First-principles data

## V_O near the interface of m-ZrO2 (001) over amorphous SiO2, 5.9 Å into the monoclinic ZrO2 from interface 1, at a site bonded to 3 Zr
DFT-r2SCAN results
remark: one site in one model; one charge is only metastable; the same calculation in HSE06 missed its lab check
thermodynamic transition level ε(0/-1) referenced to the valence band maximum of monoclinic ZrO2: 4.22 eV
thermodynamic transition level ε(-1/-2) referenced to the valence band maximum of monoclinic ZrO2: 4.41 eV